DFT results

rev-vdW-DF2 run on reaction Co(acac)* → Co(CH3C(O)CHC(CH2)O)* + H* on Co(0001), acac: acetylacetonate (remark: this method missed its lab check) finished: activation barrier from the adsorbed reactant = 0.44 eV
RPBE//rev-vdW-DF2 run on CoI* + * → Co* + I* on Si-terminated CoSi2(111), with * a surface site finished: activation barrier from the adsorbed reactant = 0.39 eV
rev-vdW-DF2 run on HCOO* → HCO* + O* on W(110) (remark: this method missed its lab check; the saddle has no imaginary mode on a rigid slab; the saddle is mainly another motion than the bond's breaking) finished: activation barrier from the adsorbed reactant = 0.19 eV
r2SCAN+rVV10//rev-vdW-DF2 run on surface reaction Al(C2H5)3F_ads → Al(C2H5)3_ads + F_ads on IrAl(110), Al/Ir termination (remark: the same calculation in rev-vdW-DF2 missed its lab check; a bond is so stretched that an adsorbate may be little more than its pieces) finished: activation barrier from the adsorbed reactant = 1.49 eV
r2SCAN+rVV10//rev-vdW-DF2 run on SiHBr2* → SiHBr* + Br* on Mo(111) (remark: the same calculation in rev-vdW-DF2 missed its lab check; a reactant or product has no intact minimum; further bonds break past the saddle) finished: activation barrier from the adsorbed reactant = 0.17 eV
rev-vdW-DF2 run on scission of surface-bound CH3C(C)CHCC into surface-bound CH3C(C)CHC and a carbon adatom on Ru(0001) (remark: this method missed its lab check) finished: activation barrier from the adsorbed reactant = 1.14 eV
rev-vdW-DF2 run on SiICH3* → CH3* + SiI* on Si-terminated TaSi2(10-12) (remark: this method missed its lab check; the surface itself rearranges) finished: activation barrier from the adsorbed reactant = 0.84 eV
optB88-vdW//rev-vdW-DF2 run on surface reaction SiHCl2_ads → SiCl2_ads + H_ads on CoSi(100), Co/Si termination (remark: the same calculation in rev-vdW-DF2 missed its lab check; the top lies below the separated reactants or products) finished: activation barrier from the adsorbed reactant = 0.20 eV
rev-vdW-DF2 run on CH4(ads) → CH3(ads) + H(ads) on Si-terminated IrSi(011) (axes b < a < c) (remark: this method missed its lab check) finished: activation barrier from the adsorbed reactant = 1.06 eV, energy of the transition state relative to the gas-phase reactant = 0.91 eV
optB88-vdW//rev-vdW-DF2 run on the reaction Ru(chd)(CO)3* → Ru(chd)(CO)2* + CO* on Al-terminated RuAl(100), chd: 1,3-cyclohexadiene (remark: the same calculation in rev-vdW-DF2 missed its lab check; an adsorbed state has a lower form, perhaps behind a barrier; DFT didn't follow the whole path) finished: activation barrier from the adsorbed reactant = 0.36 eV
rev-vdW-DF2 run on CHCHNH2(ads) → CHCHNH(ads) + H(ads) on Si-terminated NiSi2(111) (remark: this method missed its lab check) finished: activation barrier from the adsorbed reactant = 0.75 eV
rev-vdW-DF2 run on the reaction SiBr* → Br* + Si* on Si-terminated hexagonal MoSi2(10-11) (remark: this method missed its lab check) finished: activation barrier from the adsorbed reactant = 0.52 eV
r2SCAN+rVV10//rev-vdW-DF2 run on reaction Ti(N(CH3)2)2* → Ti(CH3NCH2)(N(CH3)2)* + H* on Si-terminated TiSi(210) (axes b < c < a) (remark: the same calculation in rev-vdW-DF2 missed its lab check; the barrier may be too low, as DFT didn't follow the whole path) finished: activation barrier from the adsorbed reactant = 0.73 eV
rev-vdW-DF2 run on dissociation step *CH2C → *CH2 + *C on the (100) facet of TiN terminated by both N and Ti (remark: this method missed its lab check; the surface itself rearranges; only an estimate, as no saddle converged; the top lies below the separated reactants or products) finished: activation barrier from the adsorbed reactant = 1.62 eV
optB88-vdW//rev-vdW-DF2 run on surface reaction CH3CH(CH3)NCH_ads → CH3C(CH3)NCH_ads + H_ads on NiSi(111), Ni/Si termination (remark: the same calculation in rev-vdW-DF2 missed its lab check) finished: activation barrier from the adsorbed reactant = 1.03 eV
r2SCAN+rVV10//rev-vdW-DF2 run on SiI2CH3(ads) → SiICH3(ads) + I(ads) on Si-terminated Mo3Si(110) (remark: the same calculation in rev-vdW-DF2 missed its lab check) finished: activation barrier from the adsorbed reactant = 0.20 eV
r2SCAN+rVV10//rev-vdW-DF2 run on the reaction C2H4* → 2 CH2* on Si-terminated MnP-type RhSi(011) (axes b < a < c) (remark: the same calculation in rev-vdW-DF2 missed its lab check) finished: activation barrier from the adsorbed reactant = 1.79 eV, energy of the transition state relative to the gas-phase reactant = 0.60 eV
optB88-vdW//rev-vdW-DF2 run on dissociation step *Al(CH3)Br2 → *AlBr2 + *CH3 on the (111) facet of Al3Sc terminated by both Al and Sc (remark: the same calculation in rev-vdW-DF2 missed its lab check) finished: activation barrier from the adsorbed reactant = 0.93 eV, energy of the transition state relative to the gas-phase reactant = -1.01 eV
RPBE//rev-vdW-DF2 run on surface reaction CH3CH(CH3)NCH_ads → CH3CH(CH2)NCH_ads + H_ads on CoAl(110), Al/Co termination finished: activation barrier from the adsorbed reactant = 1.13 eV
optB88-vdW//rev-vdW-DF2 run on the reaction SiHF* → SiH* + F* on Si-terminated C49-TiSi2(021) (axes a < c < b) (remark: the same calculation in rev-vdW-DF2 missed its lab check) finished: activation barrier from the adsorbed reactant = 0.61 eV
optB88-vdW//rev-vdW-DF2 run on AlBrI(ads) → AlI(ads) + Br(ads) on Al-terminated Al3Ta(110) (remark: the same calculation in rev-vdW-DF2 missed its lab check) finished: activation barrier from the adsorbed reactant = 0.41 eV
RPBE//rev-vdW-DF2 run on reaction Ni(Me-amd)* → Ni(CH3NC(CH3)NCH2)* + H* on Ni-terminated δ-Ni2Si(100) (axes b < a < c), Me-amd: N,N'-dimethylacetamidinate (remark: the barrier may be too low, as DFT didn't follow the whole path) finished: activation barrier from the adsorbed reactant = 0.88 eV
optB88-vdW//rev-vdW-DF2 run on transfer of one chlorine atom from adsorbed Mo(NH2)Cl4 to the Mo/N-terminated β-Mo2N(001) surface to leave adsorbed Mo(NH2)Cl3 (remark: the same calculation in rev-vdW-DF2 missed its lab check) finished: activation barrier from the adsorbed reactant = 0.24 eV
RPBE//rev-vdW-DF2 run on CH3NC(CH3)NC* → CH2NC(CH3)NC* + H* on Ir(111) finished: activation barrier from the adsorbed reactant = 0.67 eV